Calculated properties

M08-HX run on Na2SiSe3 [Cmc21], -0.5% biaxial strain in the (001) plane finished: computed band-gap energy = 5.16 eV